| compound | symmetry | method | result |
|---|---|---|---|
| InPd2Th2 | P4/mbm, #127 | DFT-r2SCAN | density ρ 10.94 g/cm³; E_hull (compound itself excluded from the hull) -52 meV/atom; cohesive energy of the solid 5.34 eV per atom; density of states at the Fermi level 0.70 per eV per atom |
| CdP4 | P21/c, #14 | perturbation theory (r2SCAN) | high-frequency dielectric constant ε_∞ used in the AMSET calculation 11.5 |
| PdMnO4 | Fdd2, #43 | DFT-r2SCAN | formation energy per atom -1.21 eV per atom |
| Ga2Se5 | C2/m, #12 | HSE06 with spin-orbit coupling where it matters, averaged at 300 K, over all directions | avg. m_h* at the HSE06 level 0.49 m_e |